Calculated properties

substrate-free HfO₂ film 6 cation layers thick, cut parallel to the (010) plane of the antipolar Pbca crystal, indices referred to a 10.0 × 5.2 × 5.0 Å cell, in-plane lattice parameters optimized, as-cut areas used, clean surfaces by PBEsol on r²SCAN+rVV10 geometries (remark: not checked against measurements) → surface energy (mean of both faces) 1.77 J/m², energy relative to the bulk monoclinic (P21/c) phase 506.3 meV per cation, energy of the crystal that it was cut from relative to the bulk monoclinic (P21/c) phase 42.3 meV per cation, magnitude of the difference between its faces' vacuum levels 0.00 eV
a free-standing (111) film of 3 cation layers cut from monoclinic (P21/c) Hf0.5Zr0.5O2, Hf and Zr in alternate planes, with 4 × (O replaced by 2 F) on each face per 49 Å² cell by HSE06 on r²SCAN+rVV10 geometries (remark: not checked against measurements) → surface energy (mean of both faces, relative to the crystal and free HF and H2O at 0 K) -0.75 J/m², energy relative to the bulk monoclinic (P21/c) phase and free HF and H2O at 0 K -383.9 meV per cation, energy change from the bare film (per O replaced by 2 F, taking up HF and giving off H2O, negative if favorable) -1.551 eV, magnitude of the difference between its faces' vacuum levels 0.00 eV, change in ionisation energy from the bare film (from the bulk band edge, mean of both faces) 2.83 eV